## orthorhombic AgAl4Pd3Y2 (C222, no. 21), indium substitutional on palladium (In(Pd)) (4-fold site), substituted fraction x = 1/9
PET-MAD-S 1.6 (machine-learned potential) results
substitution energy: 0.72 eV